When a surface Co atom (bonded to 9 Co, and to Cl and W of the adsorbate; 0.1 Å above the adsorbate-free surface's top heavy atom; one of 4 alike) beside reacted WCl6 (split into Cl4W (on Co) and 2 × Cl (on Co)) on bare (0001)-oriented cobalt surface (coverage 1.19 per nm²) is calculated with RPBE ΔSCF on r²SCAN+rVV10 geometries (remark: its lab check passed, but had no case like this; its calibration, in a metal, may not carry over; other products may be lower; about the mean of a spin-split line), the binding energy of the Co 2p3/2 photoemission line (zero at the Fermi level, calibrated using one measured line) is 778.08 eV.